Calculated properties

Within HSE06 hybrid DFT, KNaNbO5Sm (#129) (remark: doubtful) is found to have a theoretical largest eigenvalue gap in the neighborhood of the Fermi level of 2.686 eV.
palladium ditelluride (#164) was studied in AM05, where its DOS within ~0.4 eV of EF equals 0.466 states/eV per atom.
Within HISS, Al4Ir2NiRu (#99) is found to have a DOS within ~0.4 eV of EF of 0.148 states/eV per atom.
A neutral K antisite on the Na site in KLi2NaS2 (#99) (24-atom cell) was studied in HSE06 hybrid DFT, where its theoretical largest eigenvalue gap in the neighborhood of the Fermi level equals 3.864 eV and its theoretical HOMO-LUMO gap equals 3.864 eV.
a (11-20)-oriented Ni3Sn2Zr2 surface (#160) (4.3 Å film) was studied in HSE06 hybrid DFT, where its vacuum work function equals 4.00 eV.
Within r2SCAN meta-GGA, a neutral In vacancy (site 6 of 6) in Ga2In9Sn (#47) (24-atom cell) is found to have a DOS within ~0.4 eV of EF of 0.438 states/eV per atom.
A neutral Br vacancy (site 3 of 3) in NbSeBr3 (P2/c) (40-atom cell) was studied in rVV10, where its net spin magnetic moment per cell equals 1 μB and its maximum local spin moment equals 0.602 μB.
A Cl-on-O substitution (next to 1 Ru) in layered perovskite distrontium ruthenate (1 in 20) was studied in r2SCAN+rVV10, where its DOS within ~0.4 eV of EF equals 0.463 states/eV per atom.
a (110)-oriented Cu3Ni surface (#123) (3.5 Å film) was studied in r2SCAN+rVV10, where its vacuum work function equals 4.88 eV.
BeHgS2 (#31) was studied in HISS, where its theoretical band-gap energy equals 2.48 eV.
A neutral Nb vacancy in TaNbRu4Rh2 (Pmm2) (32-atom cell, from the pure elements) was studied in HSE06 hybrid DFT (remark: doubtful: it includes the strain energy of another functional's geometry), where its formation energy E_f equals 5.51 eV.
Within HSE06 hybrid DFT, a (11-20)-oriented MgPd2Sr surface (#166) (4.5 Å film) (remark: doubtful: it includes the strain energy of another functional's geometry) is found to have a surface energy of 0.88 J/m².